Calculated properties

formula	system	functional	remark	core-level Ir 4f7/2 binding energy (from the Fermi level, calibrated to one measured line) [eV]	core-level Ir 4f7/2 binding-energy shift (relative to the substrate's own line) [eV]
pristine Ir(111)	surface Ir atom (bonded to 9 Ir, and to Cl and Si of the adsorbate; 0.1 Å above the adsorbate-free surface's top heavy atom) beside reacted Si2Cl6 (split into Cl2Si (on Ir), Cl3Si (on Ir) and Cl (on Ir)), at a coverage of 0.98/nm²	PBEsol ΔSCF on r2SCAN+rVV10 geometries	its lab check passed, but had no case like this; other products may be lower	60.48	-0.32